Computed values

Sr2CoTeO6 (P-1)
functional: r2SCAN+U
minimum tellurium–oxygen bond distance d$_{min}$: 1.93 Å
minimum cobalt–oxygen bond distance d$_{min}$: 2.09 Å
minimum strontium–oxygen bond distance d$_{min}$: 2.53 Å

C10H12S4 (P-1)
functional: r2SCAN+rVV10
minimum carbon–hydrogen bond distance d$_{min}$: 1.09 Å
smallest carbon–carbon separation d$_{min}$: 1.34 Å
minimum carbon–sulfur bond distance d$_{min}$: 1.74 Å

LaYW$_{2}$C$_{3}$ (Cm)
functional: r2SCAN
minimum tungsten–carbon bond distance d$_{min}$: 2.04 Å
minimum yttrium–carbon bond distance d$_{min}$: 2.45 Å
minimum lanthanum–carbon bond distance d$_{min}$: 2.59 Å

Rb$_{2}$CuTaS$_{4}$ (Fddd)
functional: r2SCAN+rVV10
minimum tantalum–sulfur bond distance d$_{min}$: 2.28 Å
minimum copper–sulfur bond distance d$_{min}$: 2.33 Å
minimum rubidium–sulfur bond distance d$_{min}$: 3.44 Å

Ag2GaSn (P4/mmm)
functional: r2SCAN
smallest silver–silver separation d$_{min}$: 2.97 Å
minimum gallium–tin bond distance d$_{min}$: 2.97 Å

Sr4YS5 (I4/m)
functional: r2SCAN+rVV10
minimum yttrium–sulfur bond distance d$_{min}$: 2.80 Å
minimum strontium–sulfur bond distance d$_{min}$: 2.94 Å

Co₉PrSi₄ (I4/mcm)
functional: r2SCAN
smallest cobalt–cobalt separation d$_{min}$: 2.27 Å
minimum cobalt–silicon bond distance d$_{min}$: 2.31 Å
minimum praseodymium–cobalt bond distance d$_{min}$: 3.14 Å

Y$_{4}$SnGeN$_{2}$ (P-6m2)
functional: r2SCAN
minimum yttrium–nitrogen bond distance d$_{min}$: 2.42 Å
minimum yttrium–germanium bond distance d$_{min}$: 3.01 Å
minimum yttrium–tin bond distance d$_{min}$: 3.23 Å

Sc$_{3}$RhIn$_{3}$Si$_{2}$ (P-62m)
functional: r2SCAN
minimum indium–silicon bond distance d$_{min}$: 2.66 Å
minimum rhodium–indium bond distance d$_{min}$: 2.71 Å
minimum scandium–rhodium bond distance d$_{min}$: 2.85 Å

Zr$_{5}$Ga$_{3}$O (P6$_{3}$/mcm)
functional: r2SCAN
minimum zirconium–oxygen bond distance d$_{min}$: 2.36 Å
minimum zirconium–gallium bond distance d$_{min}$: 2.80 Å

LaPtZn (Pnma)
functional: r2SCAN
minimum platinum–zinc bond distance d$_{min}$: 2.70 Å
minimum lanthanum–platinum bond distance d$_{min}$: 2.99 Å

MgTi$_{2}$Ir$_{3}$ (P4/mmm)
functional: r2SCAN
minimum titanium–iridium bond distance d$_{min}$: 2.59 Å
minimum magnesium–iridium bond distance d$_{min}$: 2.78 Å

V$_{2}$O$_{3}$F$_{2}$ (P-1)
functional: r2SCAN+U
minimum vanadium–oxygen bond distance d$_{min}$: 1.67 Å
minimum vanadium–fluorine bond distance d$_{min}$: 1.91 Å

K$_{6}$BaBr$_{8}$ (Fm-3m)
functional: r2SCAN+rVV10
minimum barium–bromine bond distance d$_{min}$: 3.18 Å
minimum potassium–bromine bond distance d$_{min}$: 3.29 Å

Ti$_{2}$Cu$_{2}$Zn (Cmmm)
functional: r2SCAN
smallest copper–copper separation d$_{min}$: 2.47 Å
minimum copper–zinc bond distance d$_{min}$: 2.54 Å
smallest titanium–titanium separation d$_{min}$: 2.59 Å

FeNiB (Pnma)
functional: r2SCAN
minimum nickel–boron bond distance d$_{min}$: 2.04 Å
minimum iron–boron bond distance d$_{min}$: 2.25 Å